Simulation summary

bare HfO2(001) (monoclinic, rearranged, 11.4 HCl adsorbed per nm²), reaction HCl(g) → HCl(surface, split or whole), 1.05 nm² cell by r2SCAN+rVV10 (remark: not checked against measurements; a rebuilt layer, which a real surface needn't reach) → mean reaction energy between zero coverage and this coverage -1.32 eV, coverage-averaged reaction energy, 8.5 nm⁻² → this coverage -0.77 eV
ClF3 adsorbed on silicon (100)-(2×1) terminated with one F per dimer atom, coverage 0.85 per nm², intact by r2SCAN+rVV10 (remark: at best metastable, as a reacted form is lower in r2SCAN+rVV10) → net Bader charge of the adsorbate -0.03 e, vacuum level shift ΔE_vac due to adsorption -0.18 eV
polar orthorhombic (Pca21) Hf0.5Zr0.5O2 with Ga on 6.25% of the cation sites and compensating vacancies on 1.56% of the O sites, (111) film at 0% biaxial strain, one quasi-random Hf15Zr15Ga2O63 cell by r2SCAN+rVV10 → ECN of O 3.3, average bond length l_av of O 2.121 Å
(100) facet of HfF4, ligand transfer F* + SiHCl(CH3)2 → Cl* + SiHF(CH3)2, which hands Cl to a top Hf atom (originally bonded to 6 F), 1.52 nm² cell by HSE06-D3(BJ)//r2SCAN+rVV10 (remark: r2SCAN+rVV10 missed its lab check on barriers) → intrinsic activation energy (relative to the adsorbed reactant) 0.84 eV, E_TS − E_separated reactants -0.12 eV, reverse activation energy from the adsorbed products 0.87 eV, highest overall barrier between any state and a later state, with the desorption step counted 0.84 eV
wurtzite ZnO (P63mc), substitutional Li impurity at the Zn site, charge -1 by r2SCAN + T-matrix (remark: not checked against measurements; the defect's scattering is probably a little low; a weak resonance can come from the cell's size) → phonon-scattering resonance frequency f_res 5.5 THz
Ge(110), with one H on each top Ge atom, etch step (*Ge)(*GeH)2GeH + HBr(g) → (*Ge)(*GeH)2GeBr + H2(g) (HBr replacing H), 1.36 nm² cell by r2SCAN+rVV10 (remark: not checked against measurements) → reactant adsorption energy (negative if bound) -0.16 eV, ΣE(isolated products) − ΣE(isolated reactants) -0.90 eV, energy change on forming the adsorbed products from the separated reactants -0.30 eV
w-ZnO:Mg with Mg at 50% of cation sites, (0001) film at +1% biaxial strain, one quasi-random Zn24Mg24O48 cell by r2SCAN (remark: not checked against measurements) → v_L along c at constant D 6.82 km/s
α-quartz SiO2 (P3221), interstitial Ir, net spin 0 μB at charge -1 and 1 μB at charge -2, in a metastable form at charge -1 by HSE06 (remark: such barriers missed their lab check, and real ones can be far lower) → E_b,n (classical, CC diagram, q = -1 before capture) 0.00 eV, electron capture barrier from Marcus theory (initial charge state -1) 0.01 eV
β-Ga2O3 (C2/m), Al on Ga's site next to interstitial H, charge +1, at a 6-fold site of Ga, Cs symmetry, atom: the defect's Al, with 6 O as neighbours by r2SCAN → largest principal self-force constant with all other atoms frozen 19.1 eV/Å², intermediate principal value of the onsite force-constant tensor Φ_ii (all other atoms clamped) 17.8 eV/Å², minimum principal value of the onsite force-constant tensor Φ_ii (all other atoms clamped) 15.9 eV/Å²
amorphous-phase InGaZnO4, O atom (bonded to 2 In and 1 Ga; 3.62 Å from the defect) at an O vacancy holding one H (charge +1; as H on metal; the missing O was bonded to 2 In and 1 Zn; nearest metals In at 2.0 Å, In at 2.2 Å, Zn at 2.6 Å, Ga at 3.4 Å and Ga at 3.6 Å) by r2SCAN (remark: not checked against measurements; a learned potential made the glass; includes a lasting rearrangement of the glass; without the cell's charged background, about 0.2 eV higher per unit of positive charge; with the core hole its sign may differ) → initial-state oxygen 1s core-electron binding energy minus its mean value in the film without defects 0.10 eV, initial-state oxygen 1s core-electron binding energy minus that of the same atom without the defect 0.11 eV
gas-phase reaction AlMe2(GeH3) → AlMe2 + GeH3 by PBE0-D3(BJ) (remark: not checked against measurements) → BDE_298 281.4 kJ mol⁻¹, reaction entropy change at 298 K, 1 bar 130 J/(mol K)
cubic SrTiO3 (Pm-3m), Ta at an interstitial site, with the pure elements as reservoirs by rev-vdW-DF2 with HSE06 band edges (remark: a lower state may be missing; an unsure finite-size correction; not checked against measurements) → formation energy for E_F in the middle of the band gap -1.21 eV, most stable charge state with the Fermi level at midgap 5 e